Simulation summary

[r2SCAN+rVV10] CsTmZnTe3 in Cmcm, (001) surface, ending in half a plane of CsZnTe over Te (remark: 4f levels left out): directionally averaged tensile surface stress = 0.1 N/m
[DFT-r2SCAN] orthorhombic ZrFeSi(001) in Pnma, no. 62, Zr termination above Si: directionally averaged tensile surface stress = 2.9 N/m
[DFT-r2SCAN] monoclinic Au2InGa(100) in P21/m, no. 11, Ga termination above In: directionally averaged tensile surface stress = 1.3 N/m
[r2SCAN+rVV10] orthorhombic BaYCuSe3(010) in Cmcm, no. 63, a half-occupied layer of Ba termination above a half-occupied layer of Ba and 2 Se: directionally averaged tensile surface stress = -0.1 N/m